Computed values

formula; symmetry; case; functional; remark; γ_surf [J/m^2]
(11-20)-oriented wurtzite aluminum nitride surface; P6_3mc, No. 186; slab thickness = 4.7 Å; vdW-DF-cx; doubtful: it includes the strain energy of another functional's geometry; 2.9
WMo2 intermetallic; Cmmm, No. 65; (010)-oriented surface, slab thickness = 19.8 Å; PBEsol; doubtful: it includes the strain energy of another functional's geometry; 3.4
PtNiSi2 (platinum nickel silicide); Pmn2_1, No. 31; (100)-oriented surface, slab thickness = 3.5 Å; PET-OMat-S (machine-learned potential); -; 1.4
(11-20)-oriented AlTaCSi surface; R3m, No. 160; slab thickness = 9.1 Å; r2SCAN; -; 1.9